First-principles data

Within r²SCAN, B substituting for Si at the coincidence interface of tetragonal MoSi2(110) with β-Si3N4(0001) (most stable site, one solute atom per 0.53 nm², matched at 3:1 surface cells, rotated by 29.9°, Si3N4 strained by 3.1% and 2.8%) (remark: an idealized interface, with no sites tried inside the Si3N4) is found to have a shortest B-N distance from the solute of 1.43 angstrom, a Bader partial charge of the B impurity atom of 0.36 e and a Voronoi atomic volume of segregated B of 12.5 Å³.